Simulation summary

Within DFT (r2SCAN), the (10-10) surface of ZrNiGe [P63mc] (7.1 Å film) is found to have a γ_surf of 2.35 J m⁻².
the cubic ZnCuAuRh(110) surface [F-43m] (10.6 Å thick) was studied in HSE12s (remark: doubtful: it includes the strain energy of another functional's geometry), where its γ_surf equals 1.42 J m⁻².
the hexagonal AgScGe(10-10) surface [P-62m] (13.8 Å thick) was studied in DFT-PBEsol, where its γ_surf equals 1.49 J m⁻².
Within DFT-PBEsol, the orthorhombic MoHfGe(001) surface [Pnma] (16.5 Å thick) is found to have a γ_surf of 2.37 J m⁻².
the tetragonal ordered ZnS0.8Te0.2(100) surface [I-4] (13.0 Å thick) was studied in HISS (remark: doubtful: it includes the strain energy of another functional's geometry), where its γ_surf equals 0.95 J m⁻².
Within r²SCAN+D3(BJ), the orthorhombic AlSiP3(001) surface [Pnma] (12.1 Å thick) (remark: doubtful: it includes the strain energy of another functional's geometry) is found to have a γ_surf of 0.96 J m⁻².
Within DFT (r2SCAN), the orthorhombic Bi2ZnBa2(100) surface [Cmc21] (9.7 Å thick) (remark: doubtful: it includes the strain energy of another functional's geometry) is found to have a γ_surf of 0.59 J m⁻².
Within DFT-PBEsol, the cubic Ga6NiLa2(111) surface [Fm-3m] (5.1 Å thick) is found to have a γ_surf of 1.19 J m⁻².
Within r²SCAN+rVV10, the tetragonal CuNi5(110) surface [P4/mmm] (3.5 Å thick) (remark: doubtful: it includes the strain energy of another functional's geometry) is found to have a γ_surf of 2.68 J m⁻².
the orthorhombic Ga6Mn5(001) surface [Immm] (5.9 Å thick) was studied in HSE12 (remark: doubtful: it includes the strain energy of another functional's geometry), where its γ_surf equals 0.61 J m⁻².
A (001) slab of marrite (PbAgAsS3) (7.2 Å thick) was studied in DFT-PBEsol, where its γ_surf equals 0.27 J m⁻².
Within r²SCAN+rVV10, the trigonal Ni2PtCoSi5(11-20) surface [P3m1] (5.6 Å thick) is found to have a γ_surf of 1.87 J m⁻².
the tetragonal ordered In0.4Ga0.4Al0.2Sb(100) surface [I-4m2] (6.7 Å thick) was studied in r²SCAN+D3(BJ) (remark: doubtful: it includes the strain energy of another functional's geometry), where its γ_surf equals 0.65 J m⁻².
the triclinic InAu4Si(100) surface [P-1] (4.5 Å thick) was studied in DFT (LDA) (remark: doubtful: it includes the strain energy of another functional's geometry), where its γ_surf equals 1.16 J m⁻².
the tetragonal SnMg4Sb(101) surface [P4/mmm] (7.8 Å thick) was studied in BEEF-vdW (remark: doubtful: it includes the strain energy of another functional's geometry), where its γ_surf equals 0.39 J m⁻².
the trigonal CrCdTlCl6(11-20) surface [P312] (13.0 Å thick) was studied in hybrid DFT (HSE06), where its γ_surf equals 0.20 J m⁻².
Within DFT (r2SCAN), the tetragonal Fe4MnV5(101) surface [P4/mmm] (11.1 Å thick) (remark: doubtful: this method may have relaxed the cell to another structure than the given one) is found to have a γ_surf of 2.72 J m⁻².
the orthorhombic InAu2(100) surface [Cmc21] (4.4 Å thick) was studied in DFT (r2SCAN) (remark: doubtful: it includes the strain energy of another functional's geometry), where its γ_surf equals 0.67 J m⁻².
Within hybrid DFT (HSE06), the (010) surface of Ga2Al2PSb3 [Cm] (4.2 Å film) is found to have a γ_surf of 0.48 J m⁻².
the monoclinic Au5Sc(010) surface [C2/m] (4.1 Å thick) was studied in MS1 (remark: doubtful: it includes the strain energy of another functional's geometry), where its γ_surf equals 1.24 J m⁻².
the tetragonal Mn3Nb2Ta(110) surface [P4/mmm] (6.4 Å thick) was studied in AM05 (remark: doubtful: it includes the strain energy of another functional's geometry), where its γ_surf equals 3.29 J m⁻².
the monoclinic Cu2Au3(001) surface [C2/m] (13.4 Å thick) was studied in DFT-PBEsol, where its γ_surf equals 1.35 J m⁻². Measurements on Cu0.4Au0.6 (alloy) find a mean surface energy of 0.91 J/m² (1123 K).
Within BLYP+U, the orthorhombic AlTi2O5(001) surface [Cmcm] (9.7 Å thick) (remark: doubtful: it includes the strain energy of another functional's geometry) is found to have a γ_surf of 1.29 J m⁻².
the hexagonal In3NiCa3Ge2(10-10) surface [P-62m] (12.6 Å thick) was studied in DFT-PBEsol, where its γ_surf equals 0.98 J m⁻².